Calculated properties

Within r²SCAN, BaCaCu4Si4N2 (Cmmm) is found to have a density of states within about 0.4 eV of the Fermi level of 0.285 states/eV per atom and a highest zone-centre vibration of the computed cell of 970.5 cm⁻¹.